Formula  Space group  System  Method  Result
MgZnSi₂N₄  P2₁  temperature: 300, grain: 20, mass of: Zn, mass: 24.3  Boltzmann equation in r2SCAN, with Zn's mass set to 24.3  directionally averaged κL at room temperature from the r2SCAN phonon BTE with one element's mass altered 62.27 W/(m K); lattice thermal conductivity along the most conductive direction at room temperature (BTE, r2SCAN, atomic mass of one element changed) 64.83 W/(m K); κ_lat along the lowest-conductivity axis (T = 300 K, BTE, r²SCAN, mass of one atomic species changed) 59.41 W/(m K); lattice thermal conductivity anisotropy κ_max/κ_min at room temperature with one element's mass changed (BTE, r2SCAN) 1.09; r2SCAN BTE isotope-pure κph at room temperature, averaged over directions, with one element assigned a different mass 64.31 W/(m K); r²SCAN BTE mode-averaged phonon linewidth normalized by frequency at room temperature with mass substitution on one element 0.46 %
elpasolite-type K₂LiFeF₆  Fm3̄m  -  DFT-r2SCAN  net magnetization 0.0 μ_B/atom
BeGeO₃  Aem2  -  DFT-r2SCAN  net magnetization 0.0 μ_B/atom
V3C2P  P63/mmc  -  DFT-r2SCAN  mean atomic volume 10 A^3/atom
Li₂₂BeCl₂₄ (lithium beryllium chloride)  P4̄2m  -  DFT-r2SCAN  crystallographic density Dx 1.74 g/cm^3; formation energy with respect to competing phases 7 meV/atom; cohesion energy 3.52 eV/atom
(Se2S2)(SO3F)2  P-1  -  derived from the Bethe-Salpeter equation (on r2SCAN's bands) and from G0W0 with the Bethe-Salpeter equation (from r2SCAN)  ΔEST/ES 40 %
KHg₂F₅ (potassium mercury fluoride)  P2₁/c  (010) surface plane  DFT-r2SCAN  surface energy per unit area 0.3 J m⁻²
YMg₅Al₉C₁₀ (yttrium magnesium aluminum carbide)  P1  -  DFT-HSE06  mean atomic volume 12 A^3/atom